Computed values

Compound & System & Method & Remark & Result \\
\hline
BuPO3H2 adsorbed on amorphous SiO2 with 4.1 F per nm² & coverage 0.69 per nm², intact & r²SCAN+rVV10 & one small patch, and a learned potential made the glass; the surface is metastable, as it has a lower form & deformation energy of the surface 2.61 eV; adsorbate contribution to the deformation energy 0.58 eV; interaction energy between the deformed adsorbate and the deformed surface -4.59 eV; nonlocal vdW term of the adsorption energy -0.59 eV \\
the gas-phase reaction Al(N(CH3)2)2F → Al(N(CH3)2)(CH3N)F + CH3 & - & optB88-vdW//PBE0-D3(BJ) & not checked against measurements & ΔH_r(T = 298 K) 350.0 kJ/mol \\